At the HSE06 level, calcium scandium titanium phosphide (CaSc2TiP4) in P2/m shows a density of states within about 0.2 eV of the Fermi level of 0.099 states/eV per atom. According to PET-OMat-S (machine-learned potential), ScTiRh2 intermetallic in P4/mmm has a volume of 16.0 Å³ per atom. At the r2SCAN+D3(BJ)-ATM level, scandium gallium aluminum nitride (Sc3Ga2Al2N7) in R3m shows a hole mass (harmonic mean over directions) of 0.611 m_e. According to PBEsol, Cd3AsCl3 in Pm has a mean electron effective mass of 0.17 electron masses. At the PBEsol level, BaTi2O5 in Pnma (-0.75% biaxial strain in the (100) plane) shows a mean electron effective mass of 1.74 electron masses. At the HSE06 level, Ta2W3Mo2 intermetallic in R-3m (-1% biaxial strain in the (0001) plane) shows a calculated band gap of 0.00 eV. At the r2SCAN level, ZnAl2SiN4 in I-42m shows a formation energy of -1.26 eV per atom. At the PET-OMat-S (machine-learned potential) level, MnCo3 in P63/mmc shows a volume of 10.3 Å³ per atom. According to LDA, Ga4Se3S in P63mc (+2.4% uniaxial strain along [1-100]) has a calculated band gap of 0.66 eV. At the r2SCAN level, manganese palladium silicide (Mn2Pd5Si) in Pbam (remark: not the ground state) shows a formation energy of -0.57 eV per atom. At the EV93 level, Cd6S5Se in P31m shows a mean electron effective mass of 0.18 electron masses. At the PBEsol level, FeCu2 intermetallic in P2_1/m (remark: not the ground state) shows a density of states within about 0.4 eV of the Fermi level of 1.081 states/eV per atom and a largest spin moment on one atom of 2.453 μB.